{"formula": "amorphous InGaZnO4 (cooled at 270 K/ps)", "case": "O atom (bonded to 4 Zn; 3.56 Å from the defect) at interstitial H (charge +1; as a hydroxyl; nearest metals Ga at 2.5 Å, Ga at 2.6 Å, Ga at 2.7 Å, In at 2.8 Å and Zn at 2.8 Å)", "xc": "LAK on r2SCAN geometries", "remark": "such values missed their lab check; a learned potential made the glass", "oxygen-17 quadrupolar coupling C_Q [MHz]": -0.77}